Simulation summary

compound  case  functional  remark  result
bare amorphous Al2O3  etch step *Al + *OH + HBr(g) → *Al-Br + H2O(g) (HBr turning OH into H2O; once the site has reacted with 1 HBr), at a site with one Al that starts bonded to O at 1.78, O at 1.78, O at 1.86, O at 1.89 and O at 1.90 Å, 1.11 nm² cell  r2SCAN+rVV10  one patch of a glass that a learned potential made; charges from the smooth valence density  Bader charge of the reacting O atom at the transition state -1.42 e; Bader charge of the reacting Br atom at the transition state -0.56 e; Bader charge of the reacting H atom at the transition state 0.47 e
GaAs(110) with OH on every surface Ga and H on every surface As, one per atom  reaction O-H* + SiH3(NiPr2) → O-SiH3* + HNiPr2 (first ligand exchange), surface supercell of 1.35 nm²  r2SCAN+rVV10  -  Bader charge of the reacting O atom at the transition state -1.30 e; Bader charge of the reacting H atom at the transition state 0.55 e; Bader charge of the reacting Si atom at the transition state 2.89 e; Bader charge of the reacting N atom at the transition state -1.42 e